First-principles data

Crystal	Space group	Method	Result
Nb4N2SnS	P-6m2, No. 187	TM	calculated band-gap energy 0.00 eV
TiIrAl5	P4/mmm, No. 123	PBEsol	electronic DOS in a window of about ±0.2 eV centered on the Fermi energy 0.441 states/eV per atom; shear modulus (VRH average) 68.12 GPa; Young's modulus E in the Hill approximation 173.1 GPa; C11 233.1 GPa; C12 52.56 GPa; C13 84.53 GPa